First-principles data

1. monoclinic LiCo2(PO4)2 in C2: r2SCAN+U swelling with the Li, against the emptied crystal -6.0 %, mean voltage for removing all the Li 4.26 V, mean binding energy of the Li 4.26 eV per atom, energy above rivals with all the Li removed 56 meV per atom, energy above rivals once emptied of Li 56 meV per atom